DFT results

1. Sn₂HfSiO₆ (R3), neutral native Sn interstitial (Snᵢ), 40-atom cell: HSE06 theoretical widest gap in the density of states around EF 1.298 eV, theoretical electronic gap between occupied and empty levels 0.513 eV, max. atomic spin moment ms 0.222 μB
2. KAuCl₂ (P6₃/mmc), I on the Cl site (ICl), 1 in 16: revTPSS theoretical widest gap in the density of states around EF 3.684 eV, theoretical electronic gap between occupied and empty levels 3.684 eV